Calculated properties

At the HSE level, a neutral O interstitial in MgMo2Si2 (P4/mbm) (30-atom cell) shows a near-Fermi-level density of states (DOS, window half-width ≈ 0.4 eV) of 0.167 states/eV per atom.